the aqueous cleavage of the B-N bond of B(OH)2-NHB(NH2)2 (a cluster model of boron nitride) by water, 3 further explicit waters, in pure water, associative path by ωB97M-V/SMD//B3LYP-D4 (remark: this method missed its lab check) -> ΔE_elec of the reactant complex vs. separated reactants -37.7 kJ/mol, electronic energy ΔE of the first TS (formation of the boron-oxygen bond) with the isolated reactants as zero 5.9 kJ/mol, electronic energy of the first intermediate (adduct) relative to the separated reactants 3.5 kJ/mol, electronic energy of the second transition state (3 hydrogen transfers) with respect to the isolated reactants 45.7 kJ/mol, electronic energy of the adduct intermediate IM2 with respect to the separated reactants -44.6 kJ/mol, electronic energy ΔE of the third TS (rupture of the B–N bond) measured from the isolated reactants -31.3 kJ/mol
wet-chemical oxidation of the Ge–Ge bond in the germanium model GeHF2-GeH3 with aqueous H2O2 as the oxidant, stepwise oxidative pathway, 1 M etchant, 3 added explicit waters by ωB97M-V/SMD//B3LYP-D4 (remark: this method missed its lab check) -> ΔE_elec of the reactant complex vs. separated reactants -31.0 kJ/mol, TS1 electronic energy relative to infinitely separated reactants (Ge-O bond forming, 2 H transfers) 9.8 kJ/mol, relative electronic energy of the adduct intermediate (separated reactants set to zero) -8.5 kJ/mol, electronic energy of the second transition state relative to the separated reactants (Ge-O forms, Ge-Ge breaks, O-O breaks and H transfer) 59.4 kJ/mol, E_el(product complex) − E_el(separated reactants) -419.1 kJ/mol
the aqueous cleavage of the Si-Sn bond of SiH2(OH)-SnH3 (a cluster model of SiGeSn) by OH⁻, 3 further explicit waters, etchant at 1 mol/L, associative path by ωB97M-V/SMD//B3LYP-D4 (remark: this method missed its lab check) -> ΔE_elec of the reactant complex vs. separated reactants -76.7 kJ/mol, E_elec rel. to isolated reactants (TS1, Si-O formation/H transfer) -33.1 kJ/mol, electronic energy of the first intermediate (adduct) relative to the separated reactants -63.9 kJ/mol, relative electronic energy of TS2 (Si-Sn scission, separated reactants as zero) -57.4 kJ/mol, E_elec rel. to isolated reactants (2nd intermediate, bond broken, new group on centre) -137.1 kJ/mol, electronic energy ΔE of the third TS (transfer of H) measured from the isolated reactants -81.0 kJ/mol
splitting of the silicon model compound SiH2(SiH3)-SiH3 at the Si-Si bond by the HF2⁻ anion in water, extra explicit waters: 3, etchant: 1 M, mechanism: associative by ωB97M-V/SMD//B3LYP-D4 (remark: this method missed its lab check) -> ΔE_elec of the reactant complex vs. separated reactants -19.9 kJ/mol, TS1 electronic energy relative to infinitely separated reactants (Si-F bond forming, 2 H transfers) 15.5 kJ/mol, electronic energy of the first intermediate (adduct) relative to the separated reactants 8.1 kJ/mol, E_elec rel. to isolated reactants (2nd intermediate, bond broken, new group on centre) 48.7 kJ/mol, electronic energy of the third transition state relative to the separated reactants (Si-F forms and H transfer) 46.8 kJ/mol, electronic energy of the third intermediate relative to the separated reactants (with the bond broken and a new group on the center) 39.8 kJ/mol